Simulation summary

According to PBEsol on HSE06 geometries, Hf_C in carbon (No. 227) (charge -1, spin 1/2, about D2d symmetry, nucleus: C with 4 C at 1.49 to 1.57 Å, 2.6 Å from the atom with the most spin, mean of 8 alike) has an isotropic ¹³C hyperfine coupling a of 60.0 MHz, an axial ¹³C hyperfine coupling b (A∥ = a + 2b) of 0.68 MHz and a net spin on the atom (in its Voronoi cell) of 0.015 electrons.
At the r²SCAN on HSE06 geometries level, Ga_Si in 3C-carborundum (No. 216) (3C polytype, charge 0, spin 1/2, about C3v symmetry, nucleus: C with 4 Si at 1.89 to 1.90 Å, 2.97 Å from the atom with the most spin, mean of 3 alike) (remark: in a test radical the isotropic part was over 25% off the all-electron value) shows an isotropic ¹³C hyperfine coupling a of 9.33 MHz and an axial ¹³C hyperfine coupling b (A∥ = a + 2b) of 5.38 MHz.